{"formula": "α-alumina", "sg": "R-3c", "case": "substitutional Ag impurity at the Al site, charge -1, spin 1/2, about C1 symmetry, nucleus: O with 3 Al at 1.81 to 1.95 Å and 1 Ag at 2.02 Å, 2.02 Å from the atom with the most spin", "xc": "DD-PBE0 on HSE06 geometries", "remark": "the sign means little, as η is near 1", "oxygen-17 quadrupole coupling constant (QCC) [MHz]": 2.58}